We ran RPA+ on HSE06's orbitals on nitrogen diffusing interstitially in GeO2 (rutile, singly negative) (remark: this method missed its lab check) and found that its 3D migration barrier is 2.09 eV.